Q: What does HSE06 give for C(Hf) in HfO₂ glass (averaged over sites) (remark: this method missed its lab check; a learned potential made the glass; only 1 of 6 sites gave a value)?
A: The vertical defect level above E_v, charge state 0 to -1 is 5.44 eV and the vertical defect level below E_c, charge state 0 to -1 is 0.20 eV.